DFT results

Task: estimate the RPA@r2SCAN result for WSi3O8 in Immm (remark: doubtful: the cell and its end members may not have kept one structure).
Answer: energy relative to the composition-weighted average of SiO$_{2}$ and WO$_{2}$ in their P42/mnm forms 188.8 meV/atom